First-principles data

Calculations on PdPtSb [Pnma] with DFT-r2SCAN yield a product of resistivity and electron mean free path along the least favourable axis of 22.1 ×10⁻¹⁶ Ω m².
Calculations on InV2 [I4/mmm, #139] with DFT-r2SCAN yield a mass density of 7.34 g/cm³.